First-principles data

Q: What does r2SCAN+U give for CCoLiO7P (space group P21)?
A: The minimum carbon–oxygen bond distance d_min is 1.22 Å, the minimum phosphorus–oxygen bond distance d_min is 1.53 Å, the minimum cobalt–oxygen bond distance d_min is 1.81 Å and the minimum lithium–oxygen bond distance d_min is 1.91 Å.

Task: estimate the DFT (r2SCAN) result for AlBTa (space group Cmcm).
Answer: plasma energy 5.12 eV, root-mean-square Fermi velocity 6.18 ×10⁵ m/s, electrical resistivity times electron MFP 12.4 ×10⁻¹⁶ Ω m², minimum plasma energy ħω_p 2.99 eV, ωp,max 6.15 eV and product of resistivity and electron mean free path along the most favourable axis 9.19 ×10⁻¹⁶ Ω m²